Computed values

When Ni6SbSe2 [#107] (same cell size and shape as Ni6SbTe2) is calculated with DFT (LDA), the average nearest-neighbor distance is 2.422 Å. When Ga3Al3N2P4 [#8] (+1.6% biaxial strain parallel to (010), zero out-of-plane strain) is calculated with DFT (LDA), the average nearest-neighbor distance is 2.114 Å, the distance from phosphorus to the closest atom in its first coordination shell is 2.264 Å and the largest P–ligand distance in the first coordination shell is 2.470 Å. We ran DFT (PBEsol) on InGaAl2O6 [#8] (+4.5% biaxial strain parallel to (100), zero out-of-plane strain) and found that its average nearest-neighbor distance is 1.876 Å, its distance from aluminum to the closest atom in its first coordination shell is 1.786 Å and its largest Al–ligand distance in the first coordination shell is 1.861 Å. We ran DFT (PBEsol) on CoPtAl5 [Cm] (on the lattice of CoNiAl5) and found that its average nearest-neighbor distance is 2.499 Å and its mean distance d_avg of the 12 nearest atoms from the Pt site is 2.722 Å. We ran DFT (PBEsol) on Sn6SSe3Te2 [#6] (same cell size and shape as Pb6SSe3Te2) and found that its average nearest-neighbor distance is 2.896 Å and its mean distance d_avg of the 6 nearest atoms from the Sn site is 3.098 Å. We ran DFT (PBEsol) on ScAlO3 [#8] (uniaxially strained by -3.6% along [001], zero transverse strain) and found that its average nearest-neighbor distance is 1.846 Å, its distance from oxygen to the closest atom in its first coordination shell is 1.770 Å and its largest O–ligand distance in the first coordination shell is 2.134 Å. We ran DFT (PBEsol) on PbSrTiSnO6 [#123] (same cell size and shape as PbSrHfSnO6) and found that its average nearest-neighbor distance is 2.186 Å and its mean distance d_avg of the 6 nearest atoms from the Ti site is 2.018 Å. We ran DFT (LDA) on SnGeTe2 [#8] (-1.5% biaxial strain parallel to (100), zero out-of-plane strain) and found that its average nearest-neighbor distance is 2.894 Å and its largest Te–ligand distance in the first coordination shell is 3.171 Å. When a two-dimensional structure of FeBr2 is calculated with DFT (PBEsol), the average nearest-neighbor distance is 2.572 Å, the thickness d from the bottommost to the topmost atom is 2.992 Å, the cell parameter a is 3.623 Å and the mean distance d_avg of the 6 nearest atoms from the Fe site is 2.572 Å. When GaAl3N4 [P-43m] (+1.8% shear strain between [001] and [110]) is calculated with DFT (PBEsol), the average nearest-neighbor distance is 1.896 Å, the distance from nitrogen to the closest atom in its first coordination shell is 1.888 Å and the largest N–ligand distance in the first coordination shell is 1.955 Å. We ran DFT (PBE) on V2O5 [#15] (same cell size and shape as Nb2O5) and found that its average nearest-neighbor distance is 1.675 Å and its mean distance d_avg of the 6 nearest atoms from the V site is 2.116 Å. When Ir2PtNiSi4 [#38] (-3.6% biaxial strain parallel to (010), zero out-of-plane strain) is calculated with DFT (PBEsol), the average nearest-neighbor distance is 2.330 Å, the distance from iridium to the closest atom in its first coordination shell is 2.385 Å and the largest Ir–ligand distance in the first coordination shell is 2.467 Å. We ran DFT (PBEsol) on Al2PAs [#160] (+3% biaxial strain parallel to (0001), zero out-of-plane strain) and found that its average nearest-neighbor distance is 2.431 Å, its distance from phosphorus to the closest atom in its first coordination shell is 2.394 Å and its largest P–ligand distance in the first coordination shell is 2.455 Å. When Ag6ZnSn [#25] (+2.4% biaxial strain parallel to (100), zero out-of-plane strain) is calculated with DFT (PBEsol), the average nearest-neighbor distance is 2.883 Å, the distance from silver to the closest atom in its first coordination shell is 2.855 Å and the largest Ag–ligand distance in the first coordination shell is 3.113 Å. When PdNi [#166] (uniaxially strained by -1.5% along [11-20], zero transverse strain) is calculated with DFT (PBE), the average nearest-neighbor distance is 2.618 Å, the distance from palladium to the closest atom in its first coordination shell is 2.618 Å and the largest Pd–ligand distance in the first coordination shell is 2.687 Å. When Nb2AsP [#44] (strained +1.8% in shear between [100] and [010]) is calculated with DFT (PBE), the average nearest-neighbor distance is 2.555 Å, the distance from phosphorus to the closest atom in its first coordination shell is 2.537 Å and the largest P–ligand distance in the first coordination shell is 2.592 Å. When GeSnO4 [#115] (same cell size and shape as HfSnO4) is calculated with DFT (PBE), the average nearest-neighbor distance is 2.005 Å and the mean distance d_avg of the 4 nearest atoms from the Ge site is 1.980 Å. We ran DFT (PBEsol) on W3MoO12 [#107] (+1.5% biaxial strain parallel to (100), zero out-of-plane strain) and found that its average nearest-neighbor distance is 1.832 Å, its distance from molybdenum to the closest atom in its first coordination shell is 1.731 Å and its largest Mo–ligand distance in the first coordination shell is 1.927 Å. We ran PBE+D3(BJ) on alpha-Bi2SeO5 [#39] (+1.6% biaxial strain parallel to (001), zero out-of-plane strain) and found that its average nearest-neighbor distance is 1.955 Å, its distance from selenium to the closest atom in its first coordination shell is 1.712 Å and its largest Se–ligand distance in the first coordination shell is 1.750 Å. When InGa2AsBi2 [#8] (same cell size and shape as InAl2AsBi2) is calculated with DFT (r2SCAN), the average nearest-neighbor distance is 2.600 Å and the mean distance d_avg of the 4 nearest atoms from the Ga site is 2.659 Å. We ran DFT (PBEsol) on a two-dimensional structure of Mo3SSe3Te2 (in-plane strain: +0.5%, biaxial) and found that its average nearest-neighbor distance is 2.516 Å, its thickness d from the bottommost to the topmost atom is 3.673 Å, its distance from tellurium to the closest atom in its first coordination shell is 2.690 Å and its largest Te–ligand distance in the first coordination shell is 2.710 Å. We ran DFT (PBE) on Mg2CdZnO4 [#123] (uniaxially strained by +2% along [110], zero transverse strain) and found that its average nearest-neighbor distance is 2.228 Å, its distance from zinc to the closest atom in its first coordination shell is 2.228 Å and its largest Zn–ligand distance in the first coordination shell is 2.250 Å. We ran DFT (r2SCAN) on InBBi2 [R3m] (on the lattice of InBSb2) and found that its average nearest-neighbor distance is 2.457 Å and its mean first-shell distance at the Bi site is 2.429 Å. When GeSi3O8 [#12] (+1% biaxial strain parallel to (100), zero out-of-plane strain) is calculated with DFT (PBEsol), the average nearest-neighbor distance is 1.792 Å, the distance from germanium to the closest atom in its first coordination shell is 1.874 Å and the largest Ge–ligand distance in the first coordination shell is 1.911 Å.